BaHO₁₃P₃Pb₄ (P6₃)
functional: r2SCAN
V/N: 14.8 Å^3/atom